Computed values

Calculations on Co2Ge2NiRu (#156) with PBEsol yield a density of 9.873 g/cm³, a mean distance to the nearest neighbour of 2.408 Å, a lattice constant a of 4.049 Å, a lattice constant c of 5.011 Å and a mean distance from the Ge site to its 14 nearest neighbours of 2.669 Å.
Calculations on CrSn2 (#180) with r2SCAN yield a density of 7.140 g/cm³, a mean distance to the nearest neighbour of 3.079 Å, a lattice constant a of 5.381 Å, a lattice constant c of 8.051 Å and a mean distance from the Sn site to its 10 nearest neighbours of 3.106 Å.
Calculations on Sc5Bi4Te (Immm) with r2SCAN yield a density of 7.340 g/cm³, a mean distance to the nearest neighbour of 2.984 Å, a lattice constant a of 4.237 Å, a lattice constant b of 5.988 Å, a lattice constant c of 21.19 Å and a mean distance from the Te site to its 6 nearest neighbours of 3.009 Å.
With PBEsol, we obtain for AsCuPSn (#24) a density of 5.427 g/cm³, a mean distance to the nearest neighbour of 2.339 Å, a lattice constant a of 5.535 Å, a lattice constant b of 5.601 Å, a lattice constant c of 11.38 Å and a mean distance from the Cu site to its 4 nearest neighbours of 2.291 Å.